Relaxed structures from a DFT study of Sn on Si's site next to interstitial Co in Si (Fd-3m)

They can include metastable forms, forms that only their symmetry keeps from distorting, and reference structures, such as a clean host or a free molecule. Many lattices were held, and may come from another functional. Learned potentials proposed many of the starting structures, and made any amorphous part.

A supercell with the defect (1 Co, 215 Si and 1 Sn atoms, charge +1, net moment 2 μB), relaxed in HSE06:
217
Lattice="16.3327 0 0 0 0 16.3327 0 -16.3327 0" pbc="T T T"
Si 0.682 -15.653 0.685
Si 6.125 -15.652 0.677
Si 11.567 -15.652 0.686
Si 3.41 -12.925 0.685
Si 8.844 -12.929 0.683
Si 14.291 -12.928 0.685
Si 0.686 -10.2 0.685
Si 6.125 -10.207 0.682
Si 11.567 -10.206 0.683
Si 3.404 -7.485 0.682
Si 8.845 -7.487 0.682
Si 14.291 -7.486 0.677
Si 0.682 -4.767 0.683
Si 6.123 -4.766 0.682
Si 11.563 -4.772 0.686
Si 3.405 -2.044 0.683
Si 8.838 -2.048 0.686
Si 14.291 -2.044 0.686
Si 4.775 -14.288 2.035
Si 10.205 -14.289 2.042
Si 15.654 -14.289 2.041
Si 2.046 -11.565 2.04
Si 7.486 -11.567 2.042
Si 12.928 -11.565 2.041
Si 4.765 -8.846 2.041
Si 10.206 -8.847 2.043
Si 15.655 -8.835 2.035
Si 2.044 -6.125 2.042
Si 7.485 -6.125 2.041
Si 12.929 -6.136 2.036
Si 4.764 -3.404 2.043
Si 10.204 -3.407 2.04
Si 15.655 -3.406 2.042
Si 2.046 -0.682 2.041
Si 7.475 -0.682 2.036
Si 12.928 -0.682 2.041
Si 3.42 -15.653 3.386
Si 8.829 -15.651 3.387
Si 14.291 -15.653 3.397
Si 0.685 -12.926 3.397
Si 6.127 -12.928 3.403
Si 11.568 -12.929 3.403
Si 3.405 -10.206 3.402
Si 8.847 -10.208 3.403
Si 14.29 -10.191 3.387
Si 0.683 -7.484 3.403
Si 6.125 -7.486 3.402
Si 11.566 -7.489 3.403
Si 3.402 -4.764 3.403
Si 8.845 -4.766 3.403
Si 14.292 -4.782 3.387
Si 0.681 -2.043 3.403
Si 6.122 -2.045 3.403
Si 11.564 -2.046 3.397
Si 2.07 -14.286 4.735
Si 15.657 -11.541 4.735
Si 12.926 -3.43 4.735
Si 10.181 -0.684 4.735
Si 7.484 -14.29 4.762
Si 12.933 -14.293 4.758
Si 4.768 -11.565 4.76
Si 10.208 -11.569 4.763
Si 2.045 -8.843 4.76
Si 7.487 -8.847 4.761
Si 12.931 -8.844 4.762
Si 4.764 -6.124 4.761
Si 10.205 -6.128 4.761
Si 15.653 -6.127 4.762
Si 2.042 -3.402 4.763
Si 7.483 -3.405 4.761
Si 4.766 -0.68 4.762
Si 15.65 -0.678 4.758
Si 6.125 -15.652 6.125
Si 11.533 -15.655 6.083
Si 0.717 -15.65 6.083
Si 3.41 -12.927 6.12
Si 8.844 -12.929 6.122
Si 14.294 -12.893 6.083
Si 0.683 -10.201 6.12
Si 6.126 -10.206 6.122
Si 11.567 -10.205 6.122
Si 3.404 -7.485 6.122
Si 8.845 -7.487 6.122
Si 14.291 -7.486 6.125
Si 0.682 -4.767 6.122
Si 6.123 -4.766 6.122
Si 11.566 -4.771 6.121
Si 14.288 -2.078 6.083
Si 3.405 -2.044 6.122
Si 8.84 -2.045 6.121
Si 15.774 -14.169 7.368
Si 12.811 -0.8 7.37
Si 4.766 -14.288 7.484
Si 10.2 -14.299 7.479
Si 7.484 -11.566 7.484
Si 12.939 -11.559 7.479
Si 2.073 -11.538 7.477
Si 4.772 -8.838 7.482
Si 10.206 -8.844 7.484
Si 15.656 -8.844 7.484
Si 2.044 -6.126 7.484
Si 7.479 -6.132 7.482
Si 12.928 -6.127 7.485
Si 4.766 -3.404 7.484
Si 10.179 -3.432 7.479
Si 15.644 -3.411 7.479
Si 2.051 -0.671 7.479
Si 7.484 -0.683 7.484
Si 3.409 -15.652 8.848
Si 8.841 -15.653 8.848
Sn 14.292 -15.651 8.777
Si 0.722 -12.888 8.839
Si 6.126 -12.928 8.846
Si 11.518 -12.878 8.823
Si 3.42 -10.191 8.847
Si 8.831 -10.192 8.843
Si 14.291 -10.202 8.848
Si 0.683 -7.485 8.846
Si 6.125 -7.486 8.846
Si 11.567 -7.487 8.847
Si 3.418 -4.78 8.843
Si 8.83 -4.78 8.848
Si 14.291 -4.769 8.848
Si 0.732 -2.092 8.824
Si 11.529 -2.082 8.841
Si 6.124 -2.044 8.847
Si 2.045 -14.284 10.198
Si 7.484 -14.29 10.209
Si 4.767 -11.566 10.206
Si 15.659 -11.566 10.198
Si 10.181 -11.541 10.212
Si 2.045 -8.844 10.206
Si 7.48 -8.839 10.209
Si 12.929 -8.844 10.209
Si 4.771 -6.131 10.209
Si 10.206 -6.127 10.206
Si 15.654 -6.127 10.209
Si 2.07 -3.43 10.212
Si 7.484 -3.405 10.206
Si 12.924 -3.405 10.199
Si 4.767 -0.681 10.209
Si 10.206 -0.687 10.199
Si 12.813 -14.173 10.277
Si 15.769 -0.797 10.278
Si 0.725 -15.652 11.603
Si 6.125 -15.652 11.57
Si 11.526 -15.654 11.602
Co 14.289 -15.657 11.626
Si 3.406 -12.931 11.568
Si 8.842 -12.929 11.57
Si 14.291 -12.886 11.602
Si 0.68 -10.204 11.568
Si 6.125 -10.207 11.57
Si 11.567 -10.203 11.57
Si 3.404 -7.486 11.57
Si 8.846 -7.486 11.57
Si 14.291 -7.486 11.57
Si 0.682 -4.769 11.57
Si 6.125 -4.765 11.57
Si 11.569 -4.767 11.569
Si 14.29 -2.085 11.603
Si 3.408 -2.043 11.57
Si 8.843 -2.041 11.569
Si 4.767 -14.29 12.93
Si 2.054 -11.557 12.922
Si 7.485 -11.566 12.932
Si 4.766 -8.844 12.929
Si 10.206 -8.845 12.932
Si 15.653 -8.843 12.93
Si 2.044 -6.126 12.932
Si 7.484 -6.127 12.93
Si 12.93 -6.128 12.931
Si 4.766 -3.405 12.932
Si 10.196 -3.414 12.923
Si 7.483 -0.681 12.931
Si 10.188 -14.281 12.959
Si 15.692 -14.251 12.983
Si 12.92 -11.548 12.959
Si 15.663 -3.423 12.959
Si 2.063 -0.69 12.959
Si 12.89 -0.721 12.986
Si 3.418 -15.651 14.302
Si 8.831 -15.653 14.302
Si 14.291 -15.652 14.325
Si 0.718 -12.892 14.33
Si 6.124 -12.928 14.292
Si 11.56 -12.922 14.302
Si 3.408 -10.202 14.294
Si 8.844 -10.206 14.292
Si 14.292 -10.193 14.302
Si 0.683 -7.486 14.292
Si 6.125 -7.486 14.293
Si 11.566 -7.486 14.292
Si 3.405 -4.766 14.292
Si 8.841 -4.77 14.295
Si 14.29 -4.779 14.302
Si 0.689 -2.051 14.302
Si 11.53 -2.081 14.332
Si 6.125 -2.045 14.292
Si 2.056 -14.297 15.665
Si 7.48 -14.287 15.657
Si 12.918 -14.279 15.659
Si 4.766 -11.566 15.651
Si 10.201 -11.561 15.659
Si 15.646 -11.555 15.665
Si 2.044 -8.844 15.652
Si 7.485 -8.846 15.653
Si 12.927 -8.841 15.657
Si 4.765 -6.125 15.653
Si 10.206 -6.127 15.652
Si 15.656 -6.13 15.657
Si 2.049 -3.41 15.659
Si 7.483 -3.405 15.652
Si 12.937 -3.417 15.666
Si 4.77 -0.684 15.657
Si 10.193 -0.674 15.666
Si 15.664 -0.692 15.659
